DFT results

MoB₃ (space group R-3m); r2SCAN+rVV10 (remark: doubtful: it includes the strain energy of another functional's geometry); ΔE_f -0.33 eV atom⁻¹